Simulation summary

Formula; Space group; System; measured; Theory; Result
rock-salt scandium nitride; Fm-3m, cubic; -; band gap 0.9 eV; HSE06; calculated band gap 0.91 eV
LiPt2Be; Fm-3m; -; -; r2SCAN; magnetic moment 0.00 μB/atom
NaVN2; I-42d, tetragonal; -; -; r2SCAN; volume 13.4 Å³/atom
Zr4CdZn2; Cmmm, orthorhombic; -; -; r2SCAN; formation energy -0.20 eV/atom
ThSbSe2; P-3m1, trigonal; -; -; r2SCAN+rVV10; magnetic moment 0.00 μB/atom
BaRh2AsP; I4mm, tetragonal; -; -; r2SCAN; volume 20.6 Å³/atom
α-manganese arsenide; -; double counting: fixed, kelvin: 600; -; PBEsol+DMFT at 600 K with a fixed double counting; "magnetic ions' share of the states at the poorer edge of the gap by DMFT, taken as 0 if there is no gap or a wide band sets it 0.0 %; mean lasting moment of the Mn atoms by DMFT 3.2 μB"
Mn3CN; I4mm, tetragonal; transition: Néel; -; PBE force theorem, mean field; mean-field Néel temperature by the force theorem 1104 K
Th2FeOs3; P63/mmc, hexagonal; -; -; r2SCAN; formation energy -0.18 eV/atom
MnVO3; Cc, monoclinic; -; -; r2SCAN+U; density 4.92 g/cm³
EuIr4In2Ge4; I-42m, tetragonal; -; -; r2SCAN; bulk modulus 149 GPa
ThPtIn2; Cmcm, orthorhombic; -; -; r2SCAN; magnetic moment 0.00 μB/atom
TlBSe3; Cc, monoclinic; -; -; PBE; calculated least direct gap 1.36 eV
CuB6S2; C2/m, monoclinic; -; -; PBE; formation energy -0.11 eV/atom
Zr8B3; I4/mmm, tetragonal; -; -; r2SCAN; "largest atomic moment 0.26 μB; magnetisation 0.20 T; size of the spin polarisation at Fermi level 27 %; lead of parallel spins over the best other order 21 meV per magnetic atom"
MnWN2; Pbcm; -; -; r2SCAN; "density 10.91 g/cm³; cohesive energy 5.82 eV/atom"